Computed values

interstitial H in amorphous In-Ga-Zn oxide (In:Ga:Zn = 1:4:1), 174-atom sample no. 1, Fermi level at the conduction band minimum, against ½H2 by DFT-HSE06 (remark: a learned potential made the glass; not checked against measurements) → defect formation energy at the lowest-energy site, q = +1 -0.64 eV, formation energy of the charge -1 defect at its most stable site, with only hydrides counted in the -1 state -0.04 eV
α-quartz silicon dioxide, F interstitial, in its lowest form at each charge by DD-r2SCAN (remark: the supercell may bias an open shell's anisotropy; not checked against measurements) → lowest principal elastic dipole moment at charge 0 (positive sign: defect expands the lattice) 2.8 eV, intermediate eigenvalue of the elastic dipole tensor in charge state 0 (positive for lattice expansion) 6.1 eV, P_1 in the 0 charge state (elastic dipole principal values ordered P_1 ≥ P_2 ≥ P_3, positive for dilatation of the crystal) 10.1 eV